{"compound": "W", "space_group": "Im-3m", "system": "Zr_W at the 71° mixed 1/2⟨111⟩ dislocation, Burgers vector b = 1/2⟨111⟩, ξ = ⟨111⟩, glide on (110), linear defect density of 1 per 8.2 Å", "method": "PBEsol", "Zr nearest-neighbour distance in bulk [Å]": 2.77, "Löwdin charge of Zr in the bulk [e]": -0.08}